Computed values

formula & system & method & remark & square-wire resistivity at 295 K (5 nm wide) [μΩ cm] & square-wire resistivity at 295 K (10 nm wide) [μΩ cm] & square-wire resistivity at 295 K (20 nm wide) [μΩ cm] & square-wire resistivity at 295 K (50 nm wide) [μΩ cm] \\
\hline
tetragonal MoB & orientation-averaged, single crystal, diffuse surface scattering (p = 0) & RPBE + a Boltzmann size-effect model & not checked against measurements; its bulk resistivity comes from a calculation that missed its lab check & 36.1 & 25.2 & 19.7 & 16.6 \\